First-principles data

AlBPt<sub>3</sub> in R-3c by DFT-r2SCAN -> calculated band gap 0.0 eV
Fr<sub>2</sub>O<sub>12</sub>Te<sub>3</sub>U in R-3m by DFT-r2SCAN -> electrons per atom (filled shells, Te 5p) 1.2, band centre from the Fermi level (filled shells, Te 5p) -7.72 eV, electrons per atom (filled shells, O 2p) 4.8, band centre from the Fermi level (filled shells, O 2p) -4.49 eV
ordered Sr<sub>2.5</sub>Ca<sub>0.5</sub>As<sub>2</sub> in Immm by r2SCAN+rVV10 -> bulk over shear modulus 2.17, longitudinal sound speed 3.96 km/s, transverse sound speed 2.12 km/s, mean sound speed 2.37 km/s, Debye temperature 216 K, minimum lattice thermal conductivity 0.43 W/(m K)
Mn<sub>3</sub>Zr<sub>2</sub> in Fdd2 by DFT-r2SCAN -> site moments (Zr) -0.64 μB